Calculated properties

Crystal  Symmetry  Method  Result
Pd8Sn2Bi  Immm  r2SCAN  plasma frequency ωp 4.16 eV; rms Fermi velocity ⟨v_F²⟩^(1/2) 5.61 ×10⁵ m/s; λ × ρ0 17.3 ×10⁻¹⁶ Ω m²; ħω_p,min 3.59 eV; ωp,max 4.47 eV; ρ × λ (best axis) 15.1 ×10⁻¹⁶ Ω m²
YZnSn2  P4/mmm  r2SCAN  average QTAIM atomic volume of Y 16.4 Å³; average QTAIM atomic volume of Zn 19.9 Å³; average QTAIM atomic volume of Sn 28.2 Å³
triclinic C₂₂H₂₀N₆NiS₄  P1̄, triclinic  r2SCAN+rVV10  average electron effective mass 5.60 m_0
Ag2HgSnTe2S2  Fmm2  HSE06  calculated Eg (direct) 0.31 eV; calculated Eg (with SOC) 0.26 eV; calculated minimum direct band gap with spin-orbit coupling 0.26 eV
orthorhombic Al₄CaGdNi₂  Amm2, orthorhombic  r2SCAN  ⟨q_Bader⟩(Ca) 1.33 e; ⟨q_Bader⟩(Gd) 1.40 e; ⟨q_Bader⟩(Ni) -3.00 e; ⟨q_Bader⟩(Al) 0.82 e
La3Cu4P4F2  I4/mmm  r2SCAN  absorption cross section per unit volume of a small sphere in water from 400 to 700 nm 12 μm²/μm³; absorption cross section per unit volume of a small sphere in water from 700 to 1350 nm 4.2 μm²/μm³
pyrochlore Lu₂O₇V₂  -  r2SCAN+U  C11 388 GPa; C12 135 GPa; C44 87.3 GPa
monoclinic SrNi₂(PO₄)₂·2H₂O  C2/m, monoclinic  HSE06  max. abs. magnetic moment per Ni atom (within atomic spheres) 1.73 μB
tetragonal Ba₂Bi₄CdLi₃  P4̄m2, tetragonal  r2SCAN+rVV10  per-atom electron population of the occupied Ba(5p) states 6.0; occupied Ba 5p band center relative to the Fermi level -14.14 eV; per-atom electron population of the occupied Cd(4d) states 10; occupied Cd 4d band center relative to the Fermi level -9.25 eV; per-atom electron population of the occupied Bi(6s) states 1.8; occupied Bi 6s band center relative to the Fermi level -10.75 eV
orthorhombic Mg₂MnRh₃  Cmmm, orthorhombic  r2SCAN  C44 92.9 GPa; C55 92.6 GPa; C66 53.2 GPa
monoclinic InZn₅  C2/m, monoclinic  r2SCAN  product of resistivity and electron mean free path along the least favourable axis 12.5 ×10⁻¹⁶ Ω m²
monoclinic ordered K₀.₅Li₁.₅PaS₃  C2/m, monoclinic  r2SCAN  shortest Li–S distance 2.42 angstrom; shortest Pa–S distance 2.59 angstrom; shortest K–S distance 3.22 angstrom
RbAu3S2  P-3m1  r2SCAN+rVV10  bulk/shear modulus ratio 2.70; longitudinal speed of sound 1.96 km s⁻¹; shear-wave speed cs 0.98 km s⁻¹; Debye-averaged speed of sound 1.10 km s⁻¹; ΘD 110 K; glass limit of κ_lat 0.25 W/(m·K)
monoclinic NiPd₃Pt₄  C2/m, monoclinic  r2SCAN  calculated Eg (with SOC) 0.00 eV
tetragonal CuLaOSe  P4/nmm, tetragonal  r2SCAN  ⟨q_Bader⟩(La) 2.03 e; ⟨q_Bader⟩(Cu) 0.35 e; ⟨q_Bader⟩(O) -1.34 e; ⟨q_Bader⟩(Se) -1.04 e
trigonal Cl₆CsYZn  P312, trigonal  r2SCAN+rVV10  abs(CQ) for Cl 11.1 MHz; highest nuclear quadrupole resonance frequency of chlorine 6.33 MHz